[r2SCAN on HSE06 geometries] rock-salt magnesium monoxide, Li substituting for Mg adjacent to Sc substituting for Mg, charge +1, spin 1/2, about Cs symmetry (remark: HSE06, which gave the structure, may spread the hole too far): net spin on all the Li atoms = 0.00 electrons, net spin on all the Mg atoms = -0.03 electrons, net spin on all the O atoms = 1.04 electrons, net spin on all the Sc atoms = 0.00 electrons
[r2SCAN on HSE06 geometries] wurtzite zinc monoxide, N substituting for O adjacent to a Li interstitial defect, charge +1, spin 1/2, about Cs symmetry: net spin on all the Li atoms = 0.00 electrons, net spin on all the N atoms = 0.67 electrons, net spin on all the O atoms = 0.21 electrons, net spin on all the Zn atoms = 0.13 electrons